Simulation summary

Cu3Zn2Pd (space group P-3m1, trigonal) by MS2 => density of states within about 0.4 eV of the Fermi level 0.310 states/eV per atom
Nb6AlIn (space group Pm-3, cubic), tantalum atom occupying a niobium lattice site, x_Ta = 8.33% by DFT (PBE) => density of states within about 0.4 eV of the Fermi level 1.263 states/eV per atom
AgCu5Sn2 (space group Pmm2, orthorhombic) by DFT (r2SCAN) => density of states within about 0.4 eV of the Fermi level 0.246 states/eV per atom
NiSi2 (space group Fm-3m), Co substituting for Ni, 1 in 8 by DFT (PBEsol) => density of states within about 0.4 eV of the Fermi level 0.243 states/eV per atom
Ta2GeSi3 (space group C2, monoclinic) by DFT (PBEsol) => density of states within about 0.4 eV of the Fermi level 0.315 states/eV per atom
SrLa3Si8 (space group C222, orthorhombic) by DFT (PBEsol) => density of states within about 0.4 eV of the Fermi level 0.444 states/eV per atom
Ti3VO8 (space group Cmmm, orthorhombic), bismuth atom occupying a titanium lattice site (site 1 of 2), on 1 of 6 sublattice sites by LAK (remark: doubtful) => density of states within about 0.4 eV of the Fermi level 0.065 states/eV per atom, spin polarisation near the Fermi level 22.02 %
GeSi2C2Sn (space group P3m1), neutral Sn vacancy, 24-atom cell by DFT (PBEsol) => density of states within about 0.4 eV of the Fermi level 0.245 states/eV per atom
ZrSe3 (space group P21/m, monoclinic), neutral interstitial selenium, 32 atoms per supercell by PBE+D3(BJ) => density of states within about 0.4 eV of the Fermi level 0.164 states/eV per atom
Co2B (space group I4/mcm, tetragonal), oxygen atom occupying a boron lattice site, on 1 of 8 sublattice sites by DFT (r2SCAN) => density of states within about 0.4 eV of the Fermi level 0.732 states/eV per atom, spin polarisation near the Fermi level -55.77 %, net spin moment of the cell 21.73 μB, largest spin moment on one atom 1.643 μB
Al3FeCo2Ni2 (space group I4mm, tetragonal) by DFT (PBEsol) => density of states within about 0.4 eV of the Fermi level 0.625 states/eV per atom, spin polarisation near the Fermi level -25.11 %, largest spin moment on one atom 2.762 μB, energy of mixing from Fe2CoNi and Al2CoNi in the P4/mmm structure -6.928 meV/atom
Zn2Al5 (space group C2/m), neutral Zn interstitial, 35-atom cell by DFT (PBE) => density of states within about 0.4 eV of the Fermi level 0.364 states/eV per atom